With SevenNet-0 (machine-learned potential), we obtain for CaSc2ZrO6 (R-3) a formation energy of -3.4 eV per atom.
Calculations on Nb2B3 (Imm2) with MS2 yield a formation energy of -0.5 eV per atom.
Calculations on ordered AlP0.125As0.875 (R3m) with r2SCAN+D3(BJ)-ATM (remark: doubtful: it includes the strain energy of another functional's geometry) yield a formation energy of -0.6 eV per atom.
With DFT-LDA, we obtain for CsO8S2Sc (P-3m1) a formation energy of -2.4 eV per atom. Experimentally, CsO8S2Sc (trigonal, anhydrous alum type, P321) has a formation enthalpy of -619.4 kcal/mol (298 K, solution calorimetry).
With mBEEF, we obtain for HfInSn (Cmcm) (remark: doubtful: it includes the strain energy of another functional's geometry) a formation energy of -0.3 eV per atom.
Calculations on Ag2MgPbS4 (P-42m) with PET-OMAD-S (machine-learned potential) yield a formation energy of -0.4 eV per atom.
With PET-OMat-S (machine-learned potential), we obtain for AsBaNi2Sb (I4mm) a formation energy of -0.6 eV per atom.
Calculations on AlHf2 (P-62m) with HSE yield a formation energy of -0.2 eV per atom.